DFT results

With PBEsol+DMFT, we obtain for a (010) slab of Ni₂GaS₃ (Cc) (film thickness 5.4 Å) a largest local d moment surviving at long times in the paramagnet of 0.405 μB, a largest instantaneous d-shell magnetic moment of 1.122 μB and an effective mass enhancement of 1.814.

With PBEsol+DMFT, we obtain for CrB-type MnB a largest local d moment surviving at long times in the paramagnet of 1.258 μB, a largest instantaneous d-shell magnetic moment of 2.247 μB and an effective mass enhancement of 3.123.

Calculations on Co₂Ni₃Cu (P-3m1) with PBEsol+DMFT yield a largest local d moment surviving at long times in the paramagnet of 1.039 μB, a largest instantaneous d-shell magnetic moment of 1.668 μB and an effective mass enhancement of 2.512.

Calculations on TiMnS4 (P2/m) with PBEsol+DMFT yield a largest local d moment surviving at long times in the paramagnet of 2.931 μB and a largest instantaneous d-shell magnetic moment of 3.199 μB.